DFT results

monoclinic Y-Ni-Au compound Y2NiAu (P2_1/m, #11) by DFT (r2SCAN) → n(Y 4d) per atom summed over filled states 2.1, band center ε_4d − E_F of occupied Y states -2.11 eV, n(Ni 3d) per atom summed over filled states 8.9, band center ε_3d − E_F of occupied Ni states -1.64 eV, n(Au 5d) per atom summed over filled states 9.5, band center ε_5d − E_F of occupied Au states -5.42 eV
tetragonal Tb-Rh-In compound TbRhIn5 (P4/mmm, #123) by DFT (r2SCAN) → n(In 5p) per atom summed over filled states 1.9, band center ε_5p − E_F of occupied In states -3.39 eV
monoclinic GdO9Sb3 (P2_1/m, #11) by DFT (r2SCAN) → n(Sb 5p) per atom summed over filled states 1.1, band center ε_5p − E_VBM of occupied Sb states -4.96 eV, n(O 2p) per atom summed over filled states 5.0, band center ε_2p − E_VBM of occupied O states -2.61 eV
orthorhombic Y-Pt-Al compound YPtAl (Pnma, #62) by DFT (r2SCAN) → n(Y 4d) per atom summed over filled states 2.0, band center ε_4d − E_F of occupied Y states -2.80 eV, n(Pt 5d) per atom summed over filled states 9.0, band center ε_5d − E_F of occupied Pt states -3.97 eV, n(Al 3p) per atom summed over filled states 2.3, band center ε_3p − E_F of occupied Al states -3.09 eV
Ba2Sr2Sn15 (R-3m) by DFT (r2SCAN) → n(Ba 5p) per atom summed over filled states 6.0, band center ε_5p − E_F of occupied Ba states -14.40 eV, n(Sn 5s) per atom summed over filled states 1.6, band center ε_5s − E_F of occupied Sn states -6.88 eV, n(Sn 5p) per atom summed over filled states 2.7, band center ε_5p − E_F of occupied Sn states -2.73 eV
C6H6N4O8 (P-1) by r²SCAN+rVV10 → n(N 2p) per atom summed over filled states 2.4, band center ε_2p − E_VBM of occupied N states -5.86 eV
Ni2Ge(BO3)2 (R-3) by r²SCAN+U+rVV10 → n(Ni 3d) per atom summed over filled states 8.2, band center ε_3d − E_VBM of occupied Ni states -3.55 eV, n(Ge 4s) per atom summed over filled states 1.9, band center ε_4s − E_VBM of occupied Ge states -4.97 eV, n(Ge 4p) per atom summed over filled states 1.0, band center ε_4p − E_VBM of occupied Ge states -4.86 eV
NaB(OH)4 (P212121) by DFT (r2SCAN) → n(H 1s) per atom summed over filled states 0.4, band center ε_1s − E_VBM of occupied H states -5.73 eV, n(B 2p) per atom summed over filled states 1.1, band center ε_2p − E_VBM of occupied B states -5.03 eV, n(O 2p) per atom summed over filled states 5.0, band center ε_2p − E_VBM of occupied O states -2.62 eV
monoclinic B2MnO6Sn2 (C2/m, #12) by r²SCAN+U+rVV10 → n(B 2p) per atom summed over filled states 1.0, band center ε_2p − E_VBM of occupied B states -5.85 eV, n(O 2p) per atom summed over filled states 5.0, band center ε_2p − E_VBM of occupied O states -4.20 eV
BaLa3In2 (Pm) by DFT (r2SCAN) → n(In 5s) per atom summed over filled states 1.3, band center ε_5s − E_F of occupied In states -5.11 eV, n(In 5p) per atom summed over filled states 2.5, band center ε_5p − E_F of occupied In states -1.12 eV
La12Co2Ir5 (C2/m) by DFT (r2SCAN) → n(Ir 5d) per atom summed over filled states 8.0, band center ε_5d − E_F of occupied Ir states -2.63 eV
tetragonal Li-Pa-Ir compound LiPaIr (P4/nmm, #129) by DFT (r2SCAN) → n(Pa 6d) per atom summed over filled states 3.2, band center ε_6d − E_F of occupied Pa states -2.99 eV, n(Pa 5f) per atom summed over filled states 1.6, band center ε_5f − E_F of occupied Pa states -1.94 eV, n(Ir 5d) per atom summed over filled states 7.7, band center ε_5d − E_F of occupied Ir states -3.49 eV
tetragonal Na2O6SiU (I4_1/acd, #142) by DFT (r2SCAN) → n(O 2p) per atom summed over filled states 4.8, band center ε_2p − E_VBM of occupied O states -2.32 eV
RbF·H2O (Pnma) by DFT (r2SCAN) → n(F 2p) per atom summed over filled states 5.8, band center ε_2p − E_VBM of occupied F states -0.82 eV
cubic O12Pa3SbTl4 (Im-3m, #229) by DFT (r2SCAN) → n(Tl 6s) per atom summed over filled states 1.8, band center ε_6s − E_VBM of occupied Tl states -3.00 eV, n(Tl 6p) per atom summed over filled states 0.5, band center ε_6p − E_VBM of occupied Tl states -2.97 eV, n(Pa 6d) per atom summed over filled states 1.7, band center ε_6d − E_VBM of occupied Pa states -4.20 eV
monoclinic Ag4Br2Cl2F (C2/m, #12) by r²SCAN+rVV10 → n(Ag 4d) per atom summed over filled states 9.8, band center ε_4d − E_F of occupied Ag states -2.57 eV, n(Br 4p) per atom summed over filled states 5.4, band center ε_4p − E_F of occupied Br states -2.99 eV, n(Cl 3p) per atom summed over filled states 5.5, band center ε_3p − E_F of occupied Cl states -3.12 eV
tetragonal barium silver aluminum germanide Ba2Ag3AlGe4 (P-4m2, #115) by DFT (r2SCAN) → n(Ba 5p) per atom summed over filled states 6.0, band center ε_5p − E_F of occupied Ba states -13.50 eV, n(Ag 4d) per atom summed over filled states 9.8, band center ε_4d − E_F of occupied Ag states -5.14 eV, n(Al 3p) per atom summed over filled states 2.1, band center ε_3p − E_F of occupied Al states -4.05 eV
Ca2GeI6 (P-31m) by r²SCAN+rVV10 → n(Ge 4s) per atom summed over filled states 2.0, band center ε_4s − E_VBM of occupied Ge states -6.31 eV, n(Ge 4p) per atom summed over filled states 1.9, n(I 5p) per atom summed over filled states 5.5, band center ε_5p − E_VBM of occupied I states -1.72 eV
LaAg3Se3 (R-3) by r²SCAN+rVV10 → n(Ag 4d) per atom summed over filled states 9.8, band center ε_4d − E_VBM of occupied Ag states -3.62 eV, n(La 5d) per atom summed over filled states 1.9, n(La 4f) per atom summed over filled states 0.2, band center ε_4f − E_VBM of occupied La states -1.16 eV, n(Se 4p) per atom summed over filled states 4.8
cubic Ba-Sr-Pd compound BaSr3Pd (Pm-3m, #221) by DFT (r2SCAN) → n(Ba 5p) per atom summed over filled states 6.0, band center ε_5p − E_F of occupied Ba states -14.93 eV, n(Pd 4d) per atom summed over filled states 9.8, band center ε_4d − E_F of occupied Pd states -2.81 eV
rhombohedral lanthanum magnesium antimonide LaMg8Sb6 (R-3, #148) by r²SCAN+rVV10 → n(La 5d) per atom summed over filled states 2.2, n(La 4f) per atom summed over filled states 0.2, band center ε_4f − E_F of occupied La states -2.36 eV, n(Sb 5s) per atom summed over filled states 1.7, band center ε_5s − E_F of occupied Sb states -10.14 eV, n(Sb 5p) per atom summed over filled states 4.7
monoclinic sodium silver tin oxide Na3AgSn2O6 (C2/m, #12) by DFT (r2SCAN) → n(Ag 4d) per atom summed over filled states 9.9, band center ε_4d − E_VBM of occupied Ag states -1.85 eV, n(Sn 5s) per atom summed over filled states 0.7, band center ε_5s − E_VBM of occupied Sn states -6.95 eV, n(Sn 5p) per atom summed over filled states 0.9, band center ε_5p − E_VBM of occupied Sn states -4.54 eV
La2MgPt4Sb3 (P-4m2) by DFT (r2SCAN) → n(Sb 5s) per atom summed over filled states 1.5, band center ε_5s − E_F of occupied Sb states -10.42 eV, n(Sb 5p) per atom summed over filled states 3.5, band center ε_5p − E_F of occupied Sb states -4.10 eV
monoclinic Cu5S2Te2 (C2/m, #12) by DFT (r2SCAN) → n(S 3p) per atom summed over filled states 5.0, band center ε_3p − E_F of occupied S states -4.33 eV
tetragonal Fe2La2O3S2 (I4/mmm, #139) by DFT (r2SCAN) → n(O 2p) per atom summed over filled states 4.8, band center ε_2p − E_VBM of occupied O states -3.91 eV, n(S 3p) per atom summed over filled states 4.9, band center ε_3p − E_VBM of occupied S states -3.26 eV
orthorhombic BiI5O15Rb2 (Aem2, #39) by DFT (r2SCAN) → n(I 5p) per atom summed over filled states 2.2, band center ε_5p − E_VBM of occupied I states -4.96 eV, n(O 2p) per atom summed over filled states 5.0, band center ε_2p − E_VBM of occupied O states -2.23 eV
hexagonal AlBiC2Ti4 (P-6m2, #187) by DFT (r2SCAN) → n(Bi 6s) per atom summed over filled states 1.7, band center ε_6s − E_F of occupied Bi states -12.12 eV, n(Bi 6p) per atom summed over filled states 3.5
LaPt2As2 (P4/nmm) by DFT (r2SCAN) → n(La 5d) per atom summed over filled states 2.1, band center ε_5d − E_F of occupied La states -3.11 eV, n(La 4f) per atom summed over filled states 0.2, band center ε_4f − E_F of occupied La states -2.08 eV, n(Pt 5d) per atom summed over filled states 8.8, band center ε_5d − E_F of occupied Pt states -3.87 eV
hexagonal calcium lanthanum nickel silicide CaLaNi4Si2 (P-6m2, #187) by DFT (r2SCAN) → n(La 5d) per atom summed over filled states 2.1, band center ε_5d − E_F of occupied La states -2.48 eV, n(La 4f) per atom summed over filled states 0.2, band center ε_4f − E_F of occupied La states -1.80 eV, n(Ni 3d) per atom summed over filled states 8.9, band center ε_3d − E_F of occupied Ni states -2.07 eV
ScZrCo2Al (Imm2) by DFT (r2SCAN) → n(Al 3p) per atom summed over filled states 2.6, band center ε_3p − E_F of occupied Al states -2.81 eV
rhombohedral lanthanum magnesium nitride La6Mg3N (R-3m, #166) by DFT (r2SCAN) → n(La 5d) per atom summed over filled states 2.4, band center ε_5d − E_F of occupied La states -1.21 eV, n(La 4f) per atom summed over filled states 0.1, band center ε_4f − E_F of occupied La states -1.22 eV, n(N 2p) per atom summed over filled states 3.8, band center ε_2p − E_F of occupied N states -3.53 eV
monoclinic copper titanium selenide Cu2TiSe3 (C2/m, #12) by DFT (r2SCAN) → n(Cu 3d) per atom summed over filled states 9.7, band center ε_3d − E_VBM of occupied Cu states -2.63 eV, n(Ti 3d) per atom summed over filled states 2.7, band center ε_3d − E_VBM of occupied Ti states -2.65 eV, n(Se 4p) per atom summed over filled states 4.7, band center ε_4p − E_VBM of occupied Se states -3.50 eV